First-principles data

## trifluoroacetylacetone (enol) adsorbed on Si0.5Ge0.5(100)-(2×1), with one H on each dimer atom, coverage 0.82 per nm², intact
HSE06-D3//r2SCAN+rVV10 results
remark: not checked against measurements; one random arrangement of the alloy; at best metastable, as a reacted form is lower in r2SCAN+rVV10
adsorption energy (negative if bound): -0.43 eV

## SiMe3(NMe2) adsorbed on fluorinated anatase TiO2(101), with 5.2 terminal F and 5.2 bridging F per nm², coverage 0.86 per nm², intact
RPBE-D3//r2SCAN+rVV10 results
remark: not checked against measurements; its spin isn't that in which it was relaxed; the gap nearly closes, so it's sensitive to the cell and method
adsorption energy (negative if bound): -0.86 eV

## C2H2 adsorbed on Ni/Si-terminated NiSi(111) precovered with 13.0 Si per nm², 1.16 nm² cell
RPBE//rev-vdW-DF2 results
remark: the same calculation in rev-vdW-DF2 missed its lab check on clean surfaces
adsorption energy (negative if bound): -1.74 eV
change in adsorption energy from the clean surface (positive if weaker): 0.50 eV

## B2H6 on α-quartz SiO2(0001) with 9.7 geminal silanols per nm², undissociated, 0.70 molecules/nm²
RPBE-D3//r2SCAN+rVV10 results
remark: the same calculation in r2SCAN+rVV10 missed its lab check
adsorption energy (negative if bound): -0.21 eV

## SiMe3Cl adsorbed on amorphous Al2O3 with 7.2 OH per nm², undissociated, 0.90 molecules/nm²
HSE06-D3//r2SCAN+rVV10 results
remark: not checked against measurements; one small patch, and a learned potential made the glass; the surface is metastable, as it has a lower form; at best metastable, as a reacted form is lower in r2SCAN+rVV10
adsorption energy (negative if bound): -0.84 eV

## Si2H6 on Ni-terminated δ-Ni2Si(100), indexed with b < a < c
r2SCAN+rVV10//rev-vdW-DF2 results
remark: the same calculation in rev-vdW-DF2 missed its lab check
adsorption energy (negative if bound): -3.45 eV
formation energy (against SiH4(g) and H2(g)): -3.32 eV

## HN(CH3)2 on W(110)
optB88-vdW//rev-vdW-DF2 results
remark: the same calculation in rev-vdW-DF2 missed its lab check
adsorption energy (negative if bound): -1.43 eV
formation energy (against CH4(g), NH3(g) and H2(g)): 0.45 eV

## PH3 adsorbed on the bare (111) facet of Rh, undissociated, 1.01 molecules/nm²
RPBE results
remark: the same calculation in r2SCAN+rVV10 missed its lab check; at best metastable, as a reacted form is lower in r2SCAN+rVV10
adsorption energy (negative if bound): -1.17 eV

## Mo(CO)6 adspecies on the Si termination of tetragonal MoSi2(112)
rev-vdW-DF2 results
remark: this method missed its lab check; some starts fell apart, so it may be short-lived
adsorption energy (negative if bound): -0.54 eV
formation energy (against Mo(s), CH4(g), H2O(g) and H2(g)): 10.90 eV

## aniline/Cu(111) adsorption system with a clean substrate surface, undissociated, 1.14 molecules/nm²
RPA@PBEsol//r2SCAN+rVV10 results
remark: this method missed its lab check
adsorption energy (negative if bound): -0.81 eV

## TiCl4 + bare wurtzite ZnO(10-10) system, undissociated, 0.75 molecules/nm²
r2SCAN+rVV10 results
remark: not checked against measurements; at best metastable, as a reacted form is lower in r2SCAN+rVV10
adsorption energy (negative if bound): -3.33 eV

## PH3 on Si(111) whose top Si atoms each carry one CH3, undissociated, 0.87 molecules/nm²
rev-vdW-DF2//r2SCAN+rVV10 results
remark: not checked against measurements
adsorption energy (negative if bound): -0.14 eV

## Ta(NMe2)5 adsorbed on bare InP(110), undissociated, 0.68 molecules/nm²
rev-vdW-DF2//r2SCAN+rVV10 results
remark: the same calculation in r2SCAN+rVV10 missed its lab check
adsorption energy (negative if bound): -1.05 eV

## GaMe3 adsorbed on hydroxylated monoclinic ZrO2(-111), with 4.5 bridging OH per nm², undissociated, 0.75 molecules/nm²
rev-vdW-DF2//r2SCAN+rVV10 results
remark: not checked against measurements; a bond of the surface opens
adsorption energy (negative if bound): -1.05 eV

## O adsorbed on Ge(100)-(2×1):H, one H per dimer atom, adsorbate surface density 0.78 × 10¹⁸ m⁻²
ωB97M-V//r2SCAN+rVV10 results
remark: not checked against measurements; at best metastable, as a reacted form is lower in r2SCAN+rVV10; a bond of the surface opens
adsorption energy (negative if bound): -5.27 eV
adsorption energy (against half a free O2 molecule): -2.59 eV

## CH3NCH2 adsorbed on Si-terminated ZrSi2(021) (axes c < a < b)
r2SCAN+rVV10//rev-vdW-DF2 results
remark: the same calculation in rev-vdW-DF2 missed its lab check
adsorption energy (negative if bound): -1.98 eV
formation energy (against CH4(g), NH3(g) and H2(g)): 1.51 eV